Computed values

formula  symmetry  system  theory  remark  result
(0001)-oriented wurtzite Ga₀.₆₇Sc₀.₃₃N between short-circuited nitrogen-terminated VN(111) electrodes  -  rock-salt VN strained to fit a film 8 cation layers thick, ordered alloy with the less common cation in zigzag chains, sharp interfaces, single domain, polarized away from the interface in question  r2SCAN+rVV10  not checked against measurements; an electrode reconstructed  interface distance d from the film's terminal cations to the electrode's first atomic layer 2.54 angstrom; interface-plane rumpling on the electrode side 0.30 angstrom; areal Bader charge density of the nearer half of the electrode 0.26 e/nm²; average Bader charge of the film's outermost N atoms -1.39 e; Δz_max of the film's N beyond its outermost cations 0.93 angstrom
α-quartz SiO2  P3221  Hf on Si's site next to interstitial Cu, charge 0, spin 1/2, about C1 symmetry, nucleus: Hf with 4 O at 1.93 to 1.98 Å and 1 Cu at 2.61 Å, part of the defect, 2.61 Å from the atom with the most spin  PBEsol on HSE06 geometries  this charge is never the stable one  Voronoi spin population of the atom 0.158 electrons
Si(110) covered with hydrogen except at the reacting site  -  gain peak (mostly the symmetric C-H stretch of CH3 bonded to Si) in the infrared difference spectrum (after less before, reacting groups only, field normal to the surface, 20 cm-1 line width) of the step Ga(CH3)3(g) → Ga(CH3)2* + CH3* (at two bonded surface atoms (bare Si and bare Si)), cell area 1.3 nm²  r2SCAN+rVV10  the product may have lower forms  ω_harm 3005 cm^-1
monoclinic ZrO₂  #14  substitutional molybdenum impurity at the zirconium site (Mo_Zr), charge 0, spin 1, about C1 symmetry, nucleus: Zr with 7 O at 2.05 to 2.28 Å, 3.43 Å from the atom with the most spin  DD-PBE0 on HSE06 geometries  -  Voronoi spin population of the atom 0.005 electrons
hydroxylated HfO₂(-111) (monoclinic) with 2.3 terminal OH, 2.3 bridging OH and 2.3 H₂O per square nanometre  -  reaction O-H* + ZnEt2 → O-ZnEt* + C2H6 (first ligand exchange), 1.31 nm² surface cell  HSE06-D3(BJ)//r2SCAN+rVV10  not checked against measurements; other bonds change too  energy of the separated products relative to the separated reactants -1.31 eV; E(adsorbed products) − E(separated reactants), before desorption -1.64 eV; energy of desorption of the gaseous product 0.33 eV
α-PbO₂-type TiO₂ supercell (16 formula units) containing 1 In_Ti and 1 F_O substitutional defects  -  energetically preferred among sampled configurations, mechanically free, P1 structure  r2SCAN+rVV10  not checked against measurements; the α-PbO2-type cell's phonons weren't tested  average distance from Ti to its bonded neighbors 1.939 angstrom; Ti effective coordination number 5.5; average distance from In to its bonded neighbors 2.106 angstrom; In effective coordination number 5.8
antipolar orthorhombic (Pbca) Hf0.5Zr0.5O2 with Ba on 6.25% of the cation sites and compensating vacancies on 3.12% of the O sites  -  clamped to the polar phase's (001) plane at +2% biaxial strain, in its own lowest orientation, one quasi-random Hf15Zr15Ba2O62 cell  HSE06 on r2SCAN+rVV10 geometries  not checked against measurements  calculated band gap Eg (counting any defect levels) 5.46 eV
the gas-phase ligand exchange HfF4 + GeH4 → HfHF3 + GeH3F  -  -  ωB97X-D3(BJ)  -  ΔS of reaction at 1 bar and 298 K 25.2 J/(mol K); ZPE contribution to the enthalpy of reaction -0.3 kJ/mol
Ge–O bond cleavage by HF in the germanium silicate cluster model GeF₃-OSi(OH)₃ in aqueous solution  -  1 M etchant, 3 more waters treated explicitly, associative channel  ωB97M-V/SMD//B3LYP-D4  this method missed its lab check  electronic energy of the reactant complex relative to the isolated reactants -41.4 kJ/mol; electronic energy of adduct IM1 with respect to the separated reactants -85.7 kJ/mol; TS2 electronic energy relative to separated reactants (Ge-F bond forming, H transfer) -75.8 kJ/mol; electronic energy change on forming the second intermediate (an adduct) from the isolated reactants -124.7 kJ/mol; third-step (H transfer) transition-state electronic energy relative to the reactants at infinite separation -122.1 kJ/mol; IM3 adduct electronic energy (vs. free reactants) -124.3 kJ/mol
5-layer stack of H-MoTe2 in AbA BcB AbA BcB CaC stacking  -  stacking listed bottom to top, anions in uppercase  optB86b-vdW  not checked against measurements  average electrostatic potential at the atoms of layer 2 relative to those of layer 1 (layers numbered from the bottom) -42.6 mV; average electrostatic potential at the atoms of layer 3 relative to those of layer 2 (layers numbered from the bottom) 49.8 mV; average electrostatic potential at the atoms of layer 4 relative to those of layer 3 (layers numbered from the bottom) -54.2 mV; average electrostatic potential at the atoms of layer 5 relative to those of layer 4 (layers numbered from the bottom) -63.7 mV
gaseous Mo(NCMe)2  -  name: bis(acetonitrile)molybdenum  CCSD(T)//ωB97X-D3(BJ)  not checked against measurements; a large triples correction  adiabatic ionization energy (rearranged cation) 5.32 eV
beta-Ga₂O₃  #12  aluminum-titanium pair (Al_Ga–Ti_Ga), charge 0, spin 1/2, on the Ga site with 6 O at a mean 2.00 Å and the Ga site with 6 O at a mean 2.00 Å, about C1 symmetry, nucleus: O with 2 Ga at 1.82 to 1.93 Å and 1 Ti at 2.01 Å, 2.01 Å from the atom with the most spin  HSE06  -  isotropic hyperfine parameter a for ¹⁷O 5.24 MHz; anisotropic ¹⁷O hyperfine coupling constant b (A∥ = a + 2b) -2.17 MHz; Voronoi spin population of the atom 0.019 electrons; s-projected spin magnetization within the atom's PAW sphere -0.001 electrons; site-projected net spin of p character (PAW sphere) -0.003 electrons